Calculated properties

compound; system; theory; remark; Arrhenius activation energy at 250 °C, relative to the adsorbed state [eV]; log10 of the rate constant from the adsorbed state in s⁻¹ at 250 °C; log10(k_−1/s⁻¹) for the reverse step at 250 °C; log10 of the reactive uptake coefficient at 250 °C
amorphous SiO2 with 4.1 OH per nm²; "reaction [C2H3O2]* + Hf(MeCp)2Me2 → Me* + [C2H3O2]Hf(MeCp)2Me (Hf(MeCp)2Me2 = dimethylbis(methylcyclopentadienyl)hafnium) at a full inhibitor layer of acetic acid (bound by AcOH + OH* → C2H3O2* + H2O; 3.4 per nm²), 1.45 nm² cell, gas at 10 Pa"; transition-state theory on rev-vdW-DF2//r²SCAN+rVV10; "not checked against measurements; an unconfirmed saddle; one patch of a glass that a learned potential made; the slab has a lower form; with estimated vibrations"; 1.39; -1.0; -6.6; -12.8